GeSe₂ glass, reaction Ge-Se + HBr → Ge-Br + H-Se of one molecule with one Ge-Se bond, for one 2.39 Å Ge–Se bond chosen for its low-energy transition state, attacked Ge coordinated by 4 Se, leaving Se by 2 Ge, Ge–Se–Ge angle 103°; rev-vdW-DF2 on r2SCAN+rVV10 geometries (remark: not checked against measurements; a learned potential made the glass; counted from a lower form of the glass); encounter complex energy relative to the infinitely separated molecule and glass -0.35 eV
Si₃₀C₁₀O₅₅H₃₀ model of organosilicate glass (SiCOH) with a methyl-to-silicon ratio of 1:3, reaction Si-O + CH3OH → Si-OCH3 + H-O of one molecule with one Si-O bond, single typical site: bond length 1.62 Å, Si under attack with 4 O neighbors, departing O with 2 Si neighbors and a bond angle of 136°; PBE0-D3(BJ) on r2SCAN+rVV10 geometries (remark: not checked against measurements; the glass is a bond-switching model); encounter complex energy relative to the infinitely separated molecule and glass 0.06 eV
Al₂SiO₅ glass, reaction Si-O + HCl → Si-Cl + H-O of one molecule with one Si-O bond, single typical site: bond length 1.63 Å, Si under attack with 4 O neighbors, departing O with 2 Si neighbors and a bond angle of 137°; r2SCAN on r2SCAN+rVV10 geometries (remark: not checked against measurements; a learned potential made the glass; other bonds change too; the search is unsure in glasses with a metal; includes a lasting rearrangement of the glass); encounter complex energy relative to the infinitely separated molecule and glass 0.59 eV
GeS₂ glass, reaction S-S + NH3 → S-NH2 + H-S of one molecule with one S-S bond, single bond picked as typical, 2.02 Å, attacked S with S/Ge neighbour counts 1/1, leaving S with S/Ge counts 1/1, angle 105° to the bond; rev-vdW-DF2 on r2SCAN+rVV10 geometries (remark: not checked against measurements; a learned potential made the glass); encounter complex energy relative to the infinitely separated molecule and glass -0.38 eV